[r²SCAN, on the structure from HSE06] tetragonal Be1 Li1 P1 (space group No. 129): ε∞ (r2SCAN) = 7.51
[DFT-PBEsol] monoclinic H1 N1 Ti2 (space group No. 11): bulk resistivity at room temperature = 17.8 μΩ-cm
[DFT-r2SCAN] orthorhombic Sb2 Sr1 Zn1 (space group No. 62): average screening-induced shift of the antimony 3d5/2 level = 0.30 eV
[DFT-r2SCAN] K2PdCl4 (space group P4/mmm): εs = 4.7